Compound  Case  Functional  Remark  Result
BuNH2 adsorbed on Mo(110), with half a layer of O in threefold hollows (2×1)  coverage 0.89 per nm², intact  r²SCAN+rVV10  -  shortest N-Mo bond length between adsorbate and surface 2.34 Å; maximum change in C–N bond length upon adsorption 0.030 Å; largest Δr(C–C) upon adsorption -0.016 Å; maximum change in C–H bond length upon adsorption 0.011 Å
SiMe3(NMe2) adsorbed on bare β-Mo2N(001)  coverage 0.69 per nm², intact  r²SCAN+rVV10  the surface is metastable, as it has a lower form  shortest N-Mo bond length between adsorbate and surface 2.40 Å; maximum change in Si–N bond length upon adsorption 0.075 Å; maximum change in C–N bond length upon adsorption 0.032 Å; maximum change in C–H bond length upon adsorption 0.013 Å